Calculated properties

Compound	Space group	Functional	Result
tetragonal V2CrPd9	No. 123	r2SCAN meta-GGA	maximum ρλ over the transport axes 20.0 ×10⁻¹⁶ Ω m²
orthorhombic Ni4GaB	No. 71	r2SCAN meta-GGA	maximum ρλ over the transport axes 18.1 ×10⁻¹⁶ Ω m²
Ba2Mg3In5	Ibam	r2SCAN meta-GGA	maximum ρλ over the transport axes 32.7 ×10⁻¹⁶ Ω m²
tetragonal MgHfZr	No. 129	r2SCAN meta-GGA	maximum ρλ over the transport axes 35.4 ×10⁻¹⁶ Ω m²
rhombohedral Mg4NiPd3	No. 166	r2SCAN meta-GGA	maximum ρλ over the transport axes 8.93 ×10⁻¹⁶ Ω m²
Ba5AgZn2	I4/mcm	r2SCAN meta-GGA	maximum ρλ over the transport axes 47.5 ×10⁻¹⁶ Ω m²; current spin polarization -7 %
orthorhombic Ca3Ni2Si7	No. 65	r2SCAN meta-GGA	maximum ρλ over the transport axes 33.4 ×10⁻¹⁶ Ω m²
orthorhombic ZrCuZnSn	No. 47	r2SCAN meta-GGA	maximum ρλ over the transport axes 17.7 ×10⁻¹⁶ Ω m²
trigonal Ca2Au6Ge	No. 164	r2SCAN meta-GGA	maximum ρλ over the transport axes 22.9 ×10⁻¹⁶ Ω m²
orthorhombic Cu11P3	No. 38	r2SCAN meta-GGA	maximum ρλ over the transport axes 51.1 ×10⁻¹⁶ Ω m²
CaNiCuP2	I-4m2	r2SCAN meta-GGA	maximum ρλ over the transport axes 18.0 ×10⁻¹⁶ Ω m²
orthorhombic K3Au5In	No. 74	r2SCAN meta-GGA	maximum ρλ over the transport axes 52.0 ×10⁻¹⁶ Ω m²
Ti2TaZn	P4/mmm	r2SCAN meta-GGA	maximum ρλ over the transport axes 51.3 ×10⁻¹⁶ Ω m²
LiGdAu2	P63/mmc	r2SCAN meta-GGA	maximum ρλ over the transport axes 20.3 ×10⁻¹⁶ Ω m²
orthorhombic Fe2Pd6Sb	No. 69	r2SCAN meta-GGA	maximum ρλ over the transport axes 40.2 ×10⁻¹⁶ Ω m²
tetragonal Zr3Ni2Ru	No. 123	r2SCAN meta-GGA	maximum ρλ over the transport axes 14.8 ×10⁻¹⁶ Ω m²
Ni2PdAs	Cmcm	r2SCAN meta-GGA	maximum ρλ over the transport axes 16.3 ×10⁻¹⁶ Ω m²
La3Rh8Au	R-3m	r2SCAN meta-GGA	maximum ρλ over the transport axes 33.3 ×10⁻¹⁶ Ω m²
tetragonal TiNi14Zn	No. 123	r2SCAN meta-GGA	maximum ρλ over the transport axes 14.0 ×10⁻¹⁶ Ω m²; current spin polarization 43 %
tetragonal Y2Ni3PtGa4	No. 115	r2SCAN meta-GGA	maximum ρλ over the transport axes 25.8 ×10⁻¹⁶ Ω m²
trigonal CoPt2O6	No. 162	r2SCAN+U	maximum ρλ over the transport axes 158 ×10⁻¹⁶ Ω m²; current spin polarization -98 %
monoclinic Ni5Cu7	No. 12	r2SCAN meta-GGA	maximum ρλ over the transport axes 17.6 ×10⁻¹⁶ Ω m²
tetragonal BaCa2La	No. 123	r2SCAN meta-GGA	maximum ρλ over the transport axes 98.3 ×10⁻¹⁶ Ω m²
tetragonal Fe4Co	No. 139	r2SCAN meta-GGA	maximum ρλ over the transport axes 12.6 ×10⁻¹⁶ Ω m²; current spin polarization 58 %